First-principles data

* amorphous In-Ga oxide (In:Ga = 1:1), H atom (neighbours Ga at 1.92 Å (which has 4 O); nearest O at 2.11 and 2.18 Å) with the most spin in its sphere at interstitial H (charge 0; as H on metal; nearest metals Ga at 1.9 Å, Ga at 2.5 Å, In at 2.7 Å, Ga at 2.7 Å and In at 2.7 Å): HSE06 on r2SCAN geometries (remark: a learned potential made the glass; this form is never the stable one in HSE06) Fermi contact term of the ¹H hyperfine interaction 1144 MHz, smallest-magnitude principal value of the ¹H hyperfine tensor 1139 MHz, principal hyperfine parameter A_ii of ¹H (second largest in magnitude) 1143 MHz, largest-magnitude principal value of the ¹H hyperfine tensor 1150 MHz
* a-InGaZnO4 obtained at a quenching rate of 270 K ps⁻¹, H atom (neighbours Ga at 1.71 Å (which has 3 O), Zn at 1.76 Å (3 O); nearest O at 2.60 and 2.73 Å) at an O vacancy holding one H (charge 0; as H on metal; the missing O was bonded to 1 In, 1 Ga and 2 Zn; nearest metals Ga at 1.8 Å, Zn at 2.1 Å, In at 2.4 Å, Zn at 2.6 Å and Ga at 2.6 Å): r²SCAN (remark: not checked against measurements; a learned potential made the glass; this form is never the stable one in HSE06) Fermi contact term of the ¹H hyperfine interaction 26.6 MHz, smallest-magnitude principal value of the ¹H hyperfine tensor 24.3 MHz, principal hyperfine parameter A_ii of ¹H (second largest in magnitude) 25.0 MHz, largest-magnitude principal value of the ¹H hyperfine tensor 30.4 MHz